Calculated properties

Ti2SnS6 [P-3m1, trigonal]
functional: r²SCAN
remark: doubtful: it includes the strain energy of another functional's geometry
formation energy from the elements: -1.15 eV per atom